compound & space group & system & theory & remark & result \\
\hline
HfSn2GeO8 & Cmm2, No. 35 & - & DFT-HSE06 & - & calculated direct band gap 3.679 eV \\
Zr2TiN & P63/mmc & - & DFT-r2SCAN & - & density of states within about 0.2 eV of the Fermi energy 0.775 states/eV per atom \\
ZrZnAl2 & P4/mmm & on the lattice of ZrAuAl2 & optB88-vdW & - & density of states within about 0.2 eV of the Fermi energy 0.261 states/eV per atom \\
Ag2Pd3Zn & P4/mmm & - & optB88-vdW & - & E_form -0.2 eV per atom \\
Sc2AlN3 & Immm & at 4 GPa & SCAN0 & - & calculated direct band gap 3.850 eV \\
ordered Ga0.6Al0.4P0.2As0.8 & R3m, No. 160 & on the lattice of In3Al2PAs4 & WC & - & calculated direct band gap 0.158 eV \\
CdZrAg & P63/mmc & - & DFT-HSE06 & - & E_form -0.1 eV per atom \\
RbNaMgO2 & C2/c & +3% biaxial strain in the (001) plane, other dimensions held & DFT-r2SCAN & - & energy relative to the unstrained structure 10.49 meV atom⁻¹; direction-averaged in-plane stress σip (positive for tension) 3.259 GPa \\
Sr2Rh3Zn & R-3m & - & DFT-r2SCAN & - & volumetric mass density 7.970 g/cm^3; mean nearest-neighbour distance 2.809 Å; a-axis length 5.582 Å; unit cell dimension c 12.72 Å; average distance from the Sr site to its 16 nearest neighbors 3.234 Å \\
MgZnCdO3 & P1, No. 1 & - & MACE-MPA-0+D3(BJ) (machine-learned potential) & - & vt (polycrystal) 2.432 km s⁻¹; Debye temperature from elastic constants 344.2 K \\
CuAu2AsS4 & I-42m, No. 121 & - & DFT-r2SCAN & without LO-TO splitting & maximum zone-center phonon frequency (no LO-TO splitting) 310 1/cm \\
ordered Mg0.2Cd0.8Se0.2Te0.8 & Imm2, No. 44 & - & DFT-r2SCAN & - & direction-averaged hole mass mh (harmonic mean) 0.277 m0 \\